3R-molybdenum(IV) selenide, -3% [11-20] uniaxial strain
functional: CHGNet 0.3.0+D3(BJ) (machine-learned potential)
E(ε) − E(0): 7.257 meV per atom
σ_uniaxial (tensile > 0): -3.488 GPa